DFT results

Crystal & Space group & Method & Calculated band-gap energy [eV] \\
\hline
BaGdZn3GaO7 & P63mc & HSE06 & 3.9 \\
Mg2ZrO4 & C2/m & HSE06 & 5.6 \\
InCrTeO$_6$ & P$\bar{3}$1c, No. 163 & HSE06 & 3.0 \\
Ba2BiCuO6 & I4/mmm & HSE06 & 0.9 \\
Cu(AsF$_6$)F & Imma, No. 74 & HSE06 & 5.0 \\
Cs$_2$CoFeS$_4$ & Fddd, No. 70 & HSE06 & 1.4 \\
Y2Ag5F12 & C2/m & HSE06 & 2.0 \\
Tl$_2$SeBr$_2$Cl$_4$ & I4/mmm, No. 139 & r2SCAN+rVV10 & 2.1 \\
Pb$_2$SbAt & R$\bar{3}$m, No. 166 & HSE06 & 0.0 \\
Ta$_4$FeAl & P4/mcc, No. 124 & r2SCAN & 0.0 \\
Tl$_2$PdF$_4$ & C2/m, No. 12 & HSE06 & 3.4 \\
PdAlCr$_4$S$_8$ & I$\bar{4}$m2, No. 119 & HSE06 & 1.4 \\
Sc$_2$Zr$_2$Ag & I4/mmm, No. 139 & r2SCAN & 0.0 \\
SrGe(AsO$_4$)$_2$ & C2/m, No. 12 & r2SCAN & 3.7 \\
Tl$_4$AgNp$_3$O$_{12}$ & Im$\bar{3}$m, No. 229 & r2SCAN & 0.0 \\
CaCdF4 & P4/mmm & r2SCAN & 5.0 \\